Calculated properties

4H-SiC(0001) surface with each topmost Si atom terminated by one H, band of the rock of CH3 bonded to N (mixed with the antisymmetric N-C stretch of CH3 bonded to N; the 2nd highest in wavenumber of 3 such; 4 modes per cell) at the reacting site after the step Si-H* + Hf(NMe2)4 → Si-Hf(NMe2)3* + HNMe2, 1.0 nm² supercell by rev-vdW-DF2 (remark: the product may have lower forms) → intensity-weighted band center in the harmonic approximation 1109 cm⁻¹
AlN:Si (P6₃mc) with [Si] = 6.7×10²⁰ cm⁻³ (1.39% of Al sites), supercell with periodic neutral dopants, lattice constants from r2SCAN for the undoped host, m site, no spin-orbit by LAK on r2SCAN geometries (remark: not checked against measurements; another form is close in energy, and other methods may prefer it; other states lie between the host-like edges) → calculated doping-induced band gap change between the host-like band edges 0.006 eV
Al(111) (clean surface), C atom (in C2H5; bonded to 3 H and C; one of 2 alike) of the adsorbed product of the step ZnEt* → Zn* + Et* (earlier: ZnEt2 dissociates at its bond to Et), at a coverage of 0.91/nm² by PBEsol ΔSCF on r2SCAN+rVV10 geometries (remark: its lab check passed, but had no case like this; the product may have lower forms) → BE(C 1s) relative to the Fermi edge with single-line experimental calibration 284.52 eV
wurtzite ZnS containing 41.7 at.% magnesium relative to total cations, zero pressure, single Zn<sub>28</sub>Mg<sub>20</sub>S<sub>48</sub> SQS realization, uniform (no nucleation or domain walls) switching through the layered hexagonal structure by r2SCAN+rVV10 → transition-state volume per cation 39.95 Å³, (c/a)_TS 1.351, calculated energy band gap (at the transition state) 2.16 eV
OH-covered bixbyite Y<sub>2</sub>O<sub>3</sub>(111), bridging OH site density 3.1 per nm², reaction O-H* + YCp3 → O-Y(C5H5)2* + CpH (first ligand exchange), surface cell area 1.94 nm² by transition-state theory on HSE06-D3(BJ)//r2SCAN+rVV10 (remark: r2SCAN+rVV10 missed its lab check on barriers; a higher saddle may lie on the way) → lg(k/s⁻¹), adsorbed state → TS, at 100 °C 3.9, lg(k/s⁻¹), adsorbed state → TS, at 200 °C 5.8, lg(k/s⁻¹), adsorbed state → TS, at 300 °C 7.1, lg(k/s⁻¹), adsorbed state → TS, at 400 °C 8.0
W (tungsten) (space group Im-3m), Ar bound to a monovacancy, exposed to Ar at a partial pressure of 1 bar, vacancy population equilibrated, in the absence of compound formation by r2SCAN+rVV10 on rescaled r2SCAN geometries (remark: not checked against measurements) → log10 of the argon solubility (atoms per host atom) at 100 °C -140.3, log10 of the argon solubility (atoms per host atom) at 400 °C -80.5, log10 of the argon solubility (atoms per host atom) at 800 °C -52.8
In-Ga-O in the amorphous phase (In:Ga at. ratio 2:1), O atom (bonded to 2 In and 1 Ga; 2.93 Å from the defect) at an O vacancy holding one H (charge +1; as H on metal; the missing O was bonded to 1 In and 2 Ga; nearest metals Ga at 1.8 Å, Ga at 2.0 Å, In at 2.6 Å, In at 3.3 Å and In at 3.3 Å) by r²SCAN (remark: such values missed their lab check; a learned potential made the glass) → ¹⁷O quadrupole coupling constant (C_Q) 6.09 MHz, electric-field-gradient (EFG) asymmetry η 0.63
gaseous HfCl3(NCO), name: trichloro(isocyanato)hafnium by binary-encounter-Bethe (BEB) theory on G0W0 levels//ωB97X-D3(BJ) (remark: not checked against measurements) → total electron impact ionisation cross-section at 100 eV 17.6 Å², total electron impact ionisation cross-section at 200 eV 14.1 Å², total electron impact ionisation cross-section at 500 eV 8.29 Å², total electron impact ionisation cross-section at 1000 eV 5.04 Å²